Simulation summary

[r2SCAN on r2SCAN+rVV10 geometries] Y2O3 with an amorphous structure, one Ar atom, at one supercell's bottleneck, with a closest Ar–O contact of 2.43 Å and its centre 1.89 Å from the nearest atom of the empty host (remark: not checked against measurements; a learned potential made the glass; bonds of the glass change; the gas only turns or shifts at the saddle; the barrier is only a lower bound for its path; a lower path may be missing): gas permeation barrier, taken as the maximum insertion energy along the easiest path through the glass with respect to the free gas = 4.28 eV, overall diffusion barrier along the optimal minimum-energy path (MEP) through the glass, referenced to the lowest-energy site = 2.91 eV
[PBE0-D3(BJ) on r2SCAN+rVV10 geometries] WO3 with an amorphous structure, one N2 molecule (remark: not checked against measurements; a learned potential made the glass; its cells are open ones, with large voids; in some cells the gas only turns or shifts at the saddle, or a lower path may be missing, or the top is approximate, as no saddle converged, or what the saddle joins is unconfirmed, or the barrier is only a lower bound for its path): median percolation barrier for permeation through 3 glass cells, each measured from the free gas = -0.18 eV
[PBE0-D3(BJ) on r2SCAN+rVV10 geometries] Al2O3 with an amorphous structure, one triplet O2 molecule, at one supercell's bottleneck, with a closest O–Al contact of 1.92 Å and its centre 1.63 Å from the nearest atom of the empty host (remark: not checked against measurements; a learned potential made the glass; bonds of the glass change; the search can miss sites where the gas takes an electron or reacts; for the intact gas, which may also react with the glass; the gas reacts beyond the saddle; the gas is partly an ion, which semilocal DFT favours; some of the gas's spin passes to the glass; a lower path may be missing): gas permeation barrier, taken as the maximum insertion energy along the easiest path through the glass with respect to the free gas = 5.40 eV, overall diffusion barrier along the optimal minimum-energy path (MEP) through the glass, referenced to the lowest-energy site = 4.67 eV
[r2SCAN on r2SCAN+rVV10 geometries] amorphous MgSiO3, one H2O molecule (remark: not checked against measurements; a learned potential made the glass; for the intact gas, which may also react with the glass; in some cells a lower path may be missing, or one of the path's saddles is unconfirmed, so the barrier may be too low, or the gas reacts beyond the saddle, or the top is approximate, as no saddle converged): median percolation barrier for permeation through 5 glass cells, each measured from the free gas = 1.44 eV, energy barrier for diffusion along the easiest path through the glass (highest point minus lowest-energy site, median of 5 supercells) = 2.58 eV